formula	symmetry	system	functional	remark	lowest principal value of the elastic dipole difference, saddle point minus orientation-averaged ground state (positive = expansive) [eV]	ΔP_2 (ΔP_1 ≤ ΔP_2 ≤ ΔP_3), principal values of the saddle-point elastic dipole minus the orientation-averaged ground-state dipole, positive = expansive [eV]	largest principal value of the saddle-point elastic dipole tensor relative to the orientationally averaged ground-state dipole tensor (positive for lattice expansion) [eV]
corundum (Al2O3)	-	Sc–vacancy pair moving on the Al sublattice, path: the lowest for long-range travel, charge -3	DFT (PBEsol)	a rival form or path lies close; not checked against measurements	-0.7	8.0	14.3
cubic In2O3	-	Y–vacancy pair moving on the In sublattice, path: the lowest for long-range travel, charge -3	DFT (r2SCAN)	a rival form or path lies close; not checked against measurements	-11.5	-0.8	8.4
monoclinic HfO2	P21/c	Cu migration by the interstitial mechanism, path: the lowest for long-range travel within one plane, charge +1	DFT (r2SCAN)	not checked against measurements	-2.1	13.9	17.7
rutile GeO2	P42/mnm	N migration by the interstitial mechanism, path: the lowest for long-range travel, charge -1	DFT (r2SCAN)	not checked against measurements	-9.8	-6.5	11.2
Si2N2O	Cmc21	Al migration by the interstitial mechanism, path: the lowest for long-range travel along one line, charge +1	DFT (PBEsol)	not checked against measurements	-6.2	-0.3	4.5
wurtzite GaN	P63mc	diffusion of interstitial O, path: the lowest for long-range travel within one plane, charge 0	hybrid DFT (HSE06)	a rival form or path lies close; not checked against measurements	-9.4	2.2	6.2
4H-SiC	P63mc	Co migration by the interstitial mechanism, path: the lowest for long-range travel within one plane, charge +1	DFT (PBEsol)	the supercell may bias an open shell's anisotropy; not checked against measurements	1.2	8.1	16.3
bcc Fe	Im-3m	vacancy-mediated Fe self-diffusion, path: a nearest-neighbour hop	DFT (PBEsol)	the same calculation in RPBE missed its lab check	-3.5	1.6	1.6
β-Si3N4	-	diffusion of interstitial S, path: the lowest for long-range travel along one line, charge 0	DFT (r2SCAN)	not checked against measurements	-12.2	-0.9	5.9
Si-I	-	diffusion of interstitial F, path: the lowest for long-range travel, charge -1	DFT (r2SCAN)	this method missed its lab check	-7.1	4.0	4.0
cubic Pt	Fm-3m	diffusion of interstitial B, path: the lowest for long-range travel	RPBE	the same calculation in PBEsol missed its lab check	-4.5	8.4	8.4
CuAu-type InGaAs2	-	diffusion of interstitial Ag, an ordered alloy, path: the lowest for long-range travel, charge +1	DFT (r2SCAN)	a rival form or path lies close; not checked against measurements	-0.8	1.5	3.0